| Crystal | Space group | Theory | CIELAB lightness L* | a* (CIELAB colour) | Color parameter b* | C* |
|---|---|---|---|---|---|---|
| hexagonal Ca2 Ir3 Ti1 | P63/mmc | r2SCAN | 79 | 1 | 5 | 5 |